DFT results

* RuB2 (space group Pmmn), neutral Ru vacancy, 24-atom cell, B-rich: LAK (remark: doubtful: it includes the strain energy of another functional's geometry) defect formation energy 3.31 eV
* MgZn2S3 (space group P3m1), neutral S interstitial, 24-atom cell, from the pure elements: r2SCAN+D3(BJ) (remark: doubtful: it includes the strain energy of another functional's geometry) defect formation energy 1.82 eV
* cubic In1 Li2 Ni1 (space group #216), neutral nickel antisite on the lithium site (next to 4 In and 4 Li), 32 atoms per supercell, pure elements as reference: PBEsol defect formation energy 0.28 eV
* cubic Ge1 Ru1 (space group #221), neutral ruthenium monovacancy, supercell of 32 atoms, under ruthenium-rich conditions: PBEsol defect formation energy 1.43 eV
* B-ditantalum pentoxide, neutral oxygen monovacancy (site 2 of 3), supercell of 28 atoms, under tantalum-rich conditions: r²SCAN defect formation energy 2.35 eV
* triclinic Mg2 O3 Zn1 (space group #2), neutral magnesium monovacancy (site 1 of 2), 24 atoms per supercell, pure elements as reference: PBEsol defect formation energy 7.94 eV
* TaMoSe4 (space group P-6m2), neutral Mo vacancy, 24-atom cell, from the pure elements: r2SCAN+rVV10 (remark: doubtful: it includes the strain energy of another functional's geometry) defect formation energy 5.52 eV
* Ti2AlN3 (space group P-1), neutral Al vacancy, 36-atom cell, from the pure elements: revTPSS (remark: doubtful: it includes the strain energy of another functional's geometry) defect formation energy 1.19 eV
* tetragonal Ge1 O8 Si1 Sn2 (space group #82), neutral oxygen monovacancy (next to 1 Ge), 24 atoms per supercell, pure elements as reference: PBE defect formation energy 3.15 eV
* fluorite-type platinum dialuminide, neutral aluminum monovacancy, supercell of 48 atoms, under platinum-rich conditions: PBEsol (remark: doubtful: it includes the strain energy of another functional's geometry) defect formation energy 1.37 eV
* tetragonal Gd1 Pd1 Ru1 Si2 (space group #119), neutral palladium antisite on the silicon site, 25 atoms per supercell, pure elements as reference: PBE defect formation energy 1.27 eV
* YInV2O8 (space group I-4), neutral V vacancy (site 2 of 2), 24-atom cell, from the pure elements: PBEsol defect formation energy 15.67 eV
* tetragonal Au2 Mn1 (space group #139), neutral manganese monovacancy, supercell of 27 atoms, under manganese-rich conditions: PBE defect formation energy 1.07 eV
* trigonal Ge7 Si5 (space group #156), neutral germanium monovacancy (site 5 of 7), supercell of 48 atoms, under silicon-rich conditions: r²SCAN (remark: doubtful) defect formation energy 2.63 eV
* Na2SeO3 (space group P321), neutral Na vacancy (site 1 of 3), 36-atom cell, from the pure elements: vdW-DF-C09 (remark: doubtful: it includes the strain energy of another functional's geometry) defect formation energy 4.39 eV
* trigonal Cu2 Ru4 Ta3 Ti3 (space group #164), neutral ruthenium monovacancy (8-fold site), 36 atoms per supercell, pure elements as reference: r²SCAN defect formation energy 2.54 eV